DFT-PBEsol gives tetragonal CuIn₂LiTe₄ (I-4) a mean atomic volume of 30.8 Å3/atom.

DFT (LDA) gives tetragonal P₂Sr (I4/mmm) a near-Fermi-level density of states (DOS, window half-width ≈ 0.2 eV) of 0.574 states/eV per atom and a Fermi velocity averaged over the Fermi surface of 6.131 10⁵ m/s.

rSCAN predicts that Sn2GeSiO8 (Cmm2) (remark: doubtful: it includes the strain energy of another functional's geometry) has a formation enthalpy of -2.04 eV/atom.

SevenNet-0 (machine-learned potential) predicts that rhombohedral CrFe₂NiTi₄ (R3m) has a formation enthalpy of -0.40 eV/atom.

MACE-MPA-0 (machine-learned potential) gives orthorhombic Ge₃Si₂Sn (Imm2) (-1.2% isotropic strain within the (001) plane) a mean atomic volume of 23.6 Å3/atom.

PET-MAD-S 1.6 (machine-learned potential) predicts that Cd7S2Se5 (Immm) (Immm order with 29% unlike pairs) has an energy measured from that of the Immm ordering with an unlike-pair fraction of 48% of -0.613 meV atom⁻¹.

Stillinger-Weber (force field) predicts that trigonal HgSTeZn (P3m1) has an arithmetic mean of the Voigt and Reuss shear moduli of 22.02 GPa, a Young's modulus E in the Hill approximation of 60.16 GPa, an elastic stiffness constant C11 of 110.0 GPa, an elastic stiffness constant C12 of 65.93 GPa, an elastic stiffness constant C13 of 56.10 GPa and an elastic stiffness constant C33 of 100.6 GPa.

PET-MAD-S 1.6 (machine-learned potential) predicts that cubic C₃Ge₅ (P-43m) has a formation enthalpy of 0.59 eV/atom.

PW91 predicts that hexagonal NbTe₄W (P-6m2) has a near-Fermi-level density of states (DOS, window half-width ≈ 0.2 eV) of 0.574 states/eV per atom.

DFT-PBEsol predicts that orthorhombic CoFe₃Ni (Fmm2) (-3.6% biaxial strain in (100), no Poisson relaxation) has a mean distance to the closest neighbouring atom of 2.352 Å, a minimum distance from Co to its nearest neighbors of 2.358 Å and a maximum first-shell bond length around cobalt of 2.368 Å.

DFT-PBEsol predicts that orthorhombic BaO₆SrZr₂ (Amm2) (remark: without LO-TO splitting) has a maximum zone-center phonon frequency (no LO-TO splitting) of 765 cm⁻¹.

DFT-PBE predicts that trigonal Cu₃Ti₂V (P3m1) (15 GPa) has a near-Fermi-level density of states (DOS, window half-width ≈ 0.2 eV) of 0.827 states/eV per atom.